Computed values

- CsCo2Se2 (No. 139), Zn_Co, x_Zn = 10%: r2SCAN meta-GGA cell length a 3.946 Å, unit-cell parameter c 15.32 Å, average distance from the impurity site to the 4 nearest atoms 2.479 Å, relative variation of the volume per atom 1.591 %
- Ba2MnO4 (No. 139): r2SCAN meta-GGA (remark: not the ground state) cell length a 3.934 Å, unit-cell parameter c 13.23 Å
- Ir7Al (No. 225), Sn_Al, on 1 of 4 sublattice sites: r2SCAN meta-GGA cell length a 7.699 Å, average distance from the impurity site to the 12 nearest atoms 2.769 Å, relative variation of the volume per atom 1.174 %
- Au3Sn (No. 63): r2SCAN meta-GGA cell length a 3.679 Å, b lattice parameter 10.75 Å, unit-cell parameter c 8.247 Å, mass per unit volume 14.45 g/cm^3, average nearest-neighbour interatomic distance 2.759 Å, mean interatomic distance between gold and its 8 nearest neighbouring atoms 2.898 Å
- Ga6Ge5 (No. 167): r2SCAN meta-GGA cell length a 11.50 Å, unit-cell parameter c 11.58 Å
- Sr2CuFeO3S (No. 129), Y_Sr (9-fold site), x_Y = 12.5%: r2SCAN meta-GGA cell length a 3.917 Å, unit-cell parameter c 15.43 Å, relative variation of the volume per atom -0.310 %
- A15 Mo3Ir, Hf_Mo, on 1 of 24 sublattice sites: r2SCAN meta-GGA cell length a 4.982 Å, average distance from the impurity site to the 14 nearest atoms 2.924 Å, relative variation of the volume per atom 0.935 %
- berndtite (SnS2) (No. 164), As_S, on 1 of 18 sublattice sites: r2SCAN+D3(BJ) cell length a 3.691 Å, unit-cell parameter c 5.752 Å, average distance from the impurity site to the 3 nearest atoms 2.663 Å, relative variation of the volume per atom -1.388 %
- Sc4PdAu2Ga (R-3m): r2SCAN meta-GGA cell length a 4.747 Å, unit-cell parameter c 23.22 Å
- Mg2SnGeN4 (No. 31), In_Mg, on 1 of 8 sublattice sites: r2SCAN meta-GGA cell length a 6.623 Å, b lattice parameter 5.873 Å, unit-cell parameter c 5.371 Å, average distance from the impurity site to the 4 nearest atoms 2.158 Å, relative variation of the volume per atom 2.471 %
- Sr2Ca2Zn3 (R-3m): r2SCAN meta-GGA cell length a 5.257 Å, unit-cell parameter c 26.89 Å, mass per unit volume 3.495 g/cm^3, average nearest-neighbour interatomic distance 3.158 Å, shortest nearest-neighbor distance 3.092 Å
- NbMoCo4 (No. 164): GGA-PBEsol cell length a 4.655 Å, unit-cell parameter c 7.617 Å, mass per unit volume 9.866 g/cm^3, average nearest-neighbour interatomic distance 2.434 Å, shortest nearest-neighbor distance 2.307 Å
- Ba2LaTaO6 (No. 148), Sn_La, on 1 of 4 sublattice sites: r2SCAN meta-GGA cell length a 6.100 Å, unit-cell parameter c 14.78 Å, average distance from the impurity site to the 6 nearest atoms 2.281 Å, relative variation of the volume per atom -2.002 %
- Na2Ge3P3 (No. 2), Ca_Na (12-fold site), on 1 of 8 sublattice sites: r2SCAN meta-GGA cell length a 3.625 Å, b lattice parameter 8.903 Å, unit-cell parameter c 11.41 Å, average distance from the impurity site to the 12 nearest atoms 3.352 Å, relative variation of the volume per atom -0.335 %
- MgRuGa (Amm2): r2SCAN meta-GGA cell length a 4.188 Å, b lattice parameter 3.223 Å, unit-cell parameter c 13.13 Å, mass per unit volume 7.311 g/cm^3, average nearest-neighbour interatomic distance 2.627 Å, shortest nearest-neighbor distance 2.596 Å
- 2H-MoSe2 (P63/mmc), Zr substituting for Mo, 1 in 8: r2SCAN+D3(BJ) cell length a 3.352 Å, unit-cell parameter c 12.87 Å, average distance from the impurity site to the 6 nearest atoms 2.619 Å, relative variation of the volume per atom 2.014 %